DFT results

Within r2SCAN+rVV10 with PBEsol's Born charges and ε∞, BaTiO₃ in its perovskite form ((110) film at -2% biaxial strain, space group Amm2, pseudocubic axes a ≤ b, single domain at 0 K and fixed strain) (remark: this method missed its lab check; the cell is polar, so this may be a frozen ferroelectric's response) is found to have a lowest principal static dielectric constant of 34.7, an intermediate principal static relative permittivity of 47.6 and a largest principal component of the total (electronic + ionic) static dielectric tensor of 284.
rutile TiO2 with 2 Sc for Ti and 1 Mo for Ti in 8 formula units (lowest arrangement found, stress-free, space group Imm2, the ideal rutile cell's axes a ≤ b, single domain at 0 K and fixed strain) was studied in GGA-PBEsol (remark: the same calculation in r2SCAN+rVV10 missed its lab check; the cell is polar, so this may be a frozen ferroelectric's response; undoped rutile TiO2 comes out much too soft), where its lowest principal static dielectric constant equals 22.9, its intermediate principal static relative permittivity equals 56.1 and its largest principal component of the total (electronic + ionic) static dielectric tensor equals 102.
Within GGA-PBEsol, rutile TiO2 with 1 Al for Ti and 1 Ta for Ti in 8 formula units (lowest arrangement found, (101) film clamped to the lattice of RuO2, space group P1, the ideal rutile cell's axes, single domain at 0 K and fixed strain) (remark: the same calculation in r2SCAN+rVV10 missed its lab check; for one orientation of the dopants; undoped rutile TiO2 comes out much too soft) is found to have a lowest principal static dielectric constant of 81.0, an intermediate principal static relative permittivity of 94.3 and a largest principal component of the total (electronic + ionic) static dielectric tensor of 166.
Within GGA-PBEsol, a rutile TiO₂/GeO₂ (001) superlattice (C2/m, 5:1 cation planes per period, zero-stress geometry, ideal rutile frame with a ≤ b, monodomain, fixed strain, 0 K) (remark: the same calculation in r2SCAN+rVV10 missed its lab check; undoped rutile TiO2 comes out much too soft) is found to have a lowest principal static dielectric constant of 114, an intermediate principal static relative permittivity of 170 and a largest principal component of the total (electronic + ionic) static dielectric tensor of 210.
Within DFT-LDA, Ruddlesden-Popper Sr₄Ti₃O₁₀ with 4 Sr replaced by Ca per 2 formula units (lowest arrangement found, stress-free, space group Aea2, the ideal Ruddlesden-Popper cell's axes a ≤ b, single domain at 0 K and fixed strain) (remark: the same calculation in r2SCAN+rVV10 missed its lab check; the Ruddlesden-Popper cell can't hold tilts that may lower it; the cell is polar, so this may be a frozen ferroelectric's response) is found to have a lowest principal static dielectric constant of 34.6, an intermediate principal static relative permittivity of 80.2 and a largest principal component of the total (electronic + ionic) static dielectric tensor of 101.
Within r2SCAN+rVV10 with PBEsol's Born charges and ε∞, SrHfO₃ in its perovskite form ((001)-oriented film under 0% biaxial strain, Pnma phase, pseudocubic axes with a ≤ b, single domain, constant strain, T = 0 K) (remark: not checked against measurements) is found to have a lowest principal static dielectric constant of 25.3, an intermediate principal static relative permittivity of 28.6 and a largest principal component of the total (electronic + ionic) static dielectric tensor of 29.0.
the 4-formula-unit SrTiO₃ perovskite supercell with 1 Ba substituted for Sr ((001) film at +3% biaxial strain, space group Pm, pseudocubic axes a ≤ b, single domain at 0 K and fixed strain) was studied in GGA-PBEsol (remark: the same calculation in r2SCAN+rVV10 missed its lab check; for one orientation of the dopants; the cell is polar, so this may be a frozen ferroelectric's response; omits the quantum motion that keeps real SrTiO3 non-polar), where its lowest principal static dielectric constant equals 27.5, its intermediate principal static relative permittivity equals 58.2 and its largest principal component of the total (electronic + ionic) static dielectric tensor equals 68.1.
barium-doped TiO₂ anatase (1 Ba in place of titanium and 1 vacant oxygen site in 12 formula units) (lowest-energy arrangement identified, zero stress, space group P1, ideal anatase setting with a ≤ b, monodomain, clamped (constant-strain) response at 0 K) was studied in GGA-PBEsol (remark: the same calculation in r2SCAN+rVV10 missed its lab check; the anatase cell is partly reconstructed), where its lowest principal static dielectric constant equals 28.3, its intermediate principal static relative permittivity equals 44.0 and its largest principal component of the total (electronic + ionic) static dielectric tensor equals 46.4.
a perovskite SrTiO₃ supercell of 4 formula units with 1 Sr replaced by Ti and another 1 Sr removed (lowest-energy config. found, stress = 0, SG P1, pseudocubic a ≤ b ≤ c, single domain, 0 K, const. strain) was studied in GGA-PBEsol (remark: the same calculation in r2SCAN+rVV10 missed its lab check; omits the quantum motion that keeps real SrTiO3 non-polar), where its lowest principal static dielectric constant equals 15.1, its intermediate principal static relative permittivity equals 27.7 and its largest principal component of the total (electronic + ionic) static dielectric tensor equals 32.8.
the 8-formula-unit CaTiO₃ perovskite supercell with 3 Zr substituted for Ti (one SQS supercell relaxed to zero stress, P1 symmetry, apc ≤ bpc ≤ cpc, monodomain, fixed-strain response at T = 0 K) was studied in GGA-PBEsol (remark: the same calculation in r2SCAN+rVV10 missed its lab check; the cell is polar, so this may be a frozen ferroelectric's response; r2SCAN+rVV10 overestimates undoped CaTiO3's permittivity), where its lowest principal static dielectric constant equals 48.2, its intermediate principal static relative permittivity equals 71.2 and its largest principal component of the total (electronic + ionic) static dielectric tensor equals 84.3.
Within DFT-LDA, rutile TiO2 with 1 Pb for Ti and 2 interstitial H in 8 formula units (lowest arrangement found, stress-free, space group Cm, the ideal rutile cell's axes a ≤ b, single domain at 0 K and fixed strain) (remark: the same calculation in r2SCAN+rVV10 missed its lab check; undoped rutile TiO2 comes out much too soft) is found to have a lowest principal static dielectric constant of 25.8, an intermediate principal static relative permittivity of 46.6 and a largest principal component of the total (electronic + ionic) static dielectric tensor of 67.9.
rutile-structured TiO₂ with 2 aluminum substituted for titanium and 1 missing oxygen atom per 8 formula units (most stable candidate in the search, -1% biaxially strained (110) layer with Cm symmetry, rutile prototype axes with b ≥ a, monodomain at 0 K with no strain relaxation) was studied in DFT-LDA (remark: the same calculation in r2SCAN+rVV10 missed its lab check; undoped rutile TiO2 comes out much too soft), where its lowest principal static dielectric constant equals 23.3, its intermediate principal static relative permittivity equals 29.2 and its largest principal component of the total (electronic + ionic) static dielectric tensor equals 46.8.
perovskite CaTiO3 with 1 Ca vacancy and 1 O vacancy in 8 formula units (lowest arrangement found, stress-free, space group P1, pseudocubic axes a ≤ b ≤ c, single domain at 0 K and fixed strain) was studied in r2SCAN+rVV10 with PBEsol's Born charges and ε∞ (remark: this method missed its lab check; functionals disagree over twofold along one direction; functionals give different space groups; the cell is polar, so this may be a frozen ferroelectric's response; r2SCAN+rVV10 overestimates undoped CaTiO3's permittivity), where its lowest principal static dielectric constant equals 42.6, its intermediate principal static relative permittivity equals 73.4 and its largest principal component of the total (electronic + ionic) static dielectric tensor equals 121.
Within r2SCAN+rVV10 with PBEsol's Born charges and ε∞, an anatase TiO₂ supercell of 8 formula units containing 1 substitutional Mg (Ti site) and 1 interstitial Mg (lowest-energy arrangement identified, zero stress, space group P1, ideal anatase setting with a ≤ b, monodomain, clamped (constant-strain) response at 0 K) (remark: this method missed its lab check; the cell is polar, so this may be a frozen ferroelectric's response) is found to have a lowest principal static dielectric constant of 20.9, an intermediate principal static relative permittivity of 37.6 and a largest principal component of the total (electronic + ionic) static dielectric tensor of 60.0.
rutile TiO2 with 1 Mg for Ti and 2 Ta for Ti in 16 formula units (lowest arrangement found, stress-free, space group Cm, the ideal rutile cell's axes a ≤ b, single domain at 0 K and fixed strain) was studied in GGA-PBEsol (remark: the same calculation in r2SCAN+rVV10 missed its lab check; the rutile cell can't hold a distortion that may lower it; functionals disagree on how polar it is; the cell is polar, so this may be a frozen ferroelectric's response; undoped rutile TiO2 comes out much too soft), where its lowest principal static dielectric constant equals 162, its intermediate principal static relative permittivity equals 202 and its largest principal component of the total (electronic + ionic) static dielectric tensor equals 238.
Within DFT-LDA, rutile TiO₂ (single-domain (101) layer strained to match MoO₂ in plane, P1 symmetry, axes labeled as in ideal rutile, cell shape and volume fixed, T = 0 K) (remark: the same calculation in r2SCAN+rVV10 missed its lab check; undoped rutile TiO2 comes out much too soft) is found to have a lowest principal static dielectric constant of 82.4, an intermediate principal static relative permittivity of 125 and a largest principal component of the total (electronic + ionic) static dielectric tensor of 276.